crystal & symmetry & system & functional & work function [eV] \\
\hline
Ir3Zn & P63/mmc & (0001) surface & DFT (r2SCAN) & 5.0 \\
Ba2PdGe3 & #69 & (012) surface & DFT (r2SCAN) & 3.1 \\
Ta2Cu & #140 & (332) surface & DFT (r2SCAN) & 4.3 \\
Hf4AuC2N & #166 & (01-15) surface & DFT (r2SCAN) & 3.4 \\